Computed values

Compound; Space group; Method; Remark; Result
YMgCuZn; F-43m, No. 216; DFT-r2SCAN; metallic, and in good metals electrons carry most of the heat; "bulk over shear modulus 1.98; longitudinal sound speed 4.72 km/s; transverse sound speed 2.59 km/s; mean sound speed 2.89 km/s; Debye temperature 324 K; minimum lattice thermal conductivity 0.78 W/(m K)"
ZrNi2Al5; I4/mmm; DFT-r2SCAN; -; formation energy -0.6 eV/atom
RbWAsO6; P312; r²SCAN shifted to the HSE06 gap; -; "refractive index at 589 nm (across c) 2.01; refractive index at 589 nm (along c) 1.84"
Rb2ZnTiS4; Fddd, No. 70; r²SCAN+rVV10; -; distance to the next valence band 0.00 eV
Zr2Ni2GaSb; I-42d, No. 122; DFT-r2SCAN; -; r2SCAN gap without the coupling 0.71 eV
SiTe2; I-42d, No. 122; r²SCAN+rVV10; -; "mean Bader charge (Si) 0.86 e; mean Bader charge (Te) -0.43 e"
Ca3Pt4Al4; I-43m; DFT-r2SCAN; -; "plasma frequency 3.76 eV; rms Fermi velocity 5.19 ×10⁵ m/s; resistivity times mean free path 19.0 ×10⁻¹⁶ Ω m²"
YbCuBi; P63/mmc, No. 194; DFT-r2SCAN; -; "quadrupole coupling size (Bi) 198 MHz; highest NQR line (Bi) 33.1 MHz"
Zr2Ru5Si2Sb; P4/mbm, No. 127; DFT-r2SCAN; -; "resistivity times mean free path along worst axis 74.3 ×10⁻¹⁶ Ω m²; spin polarisation of current 44 %"
ZrNiPtAl; F-43m, No. 216; DFT-r2SCAN; -; "nearest neighbours (Ni–Al) 2.72 Å; nearest neighbours (Zr–Ni) 2.72 Å; nearest neighbours (Zr–Pt) 2.72 Å"
Sc2(TeO3)3; Pnma, No. 62; DFT-HSE06; -; theoretical band gap 4.6 eV
C10H14ClNO3; P21, No. 4; r²SCAN+rVV10; -; volume 9 Å³/atom
Hf5Co4In; P4/mmm, No. 123; DFT-r2SCAN; -; "plasma frequency 2.58 eV; rms Fermi velocity 2.92 ×10⁵ m/s; resistivity times mean free path 26.1 ×10⁻¹⁶ Ω m²; lowest plasma frequency 0.57 eV; highest plasma frequency 3.14 eV; resistivity times mean free path along best axis 17.8 ×10⁻¹⁶ Ω m²"
FeNb4Te4; Pbam, No. 55; r²SCAN+rVV10; -; site moments (Fe) 1.80 μB
YIr2Al2; P4/nmm, No. 129; DFT-r2SCAN; -; "mean Bader charge (Y) 1.86 e; mean Bader charge (Ir) -2.88 e; mean Bader charge (Al) 1.96 e"
Y6Te2S; C2/m, No. 12; r²SCAN+rVV10; -; states at Fermi level with spin-orbit coupling 0.75 per eV per atom